First-principles data

At the LDA (VWN) level, BiPTe in P3m1 shows a calculated band gap of 0.00 eV.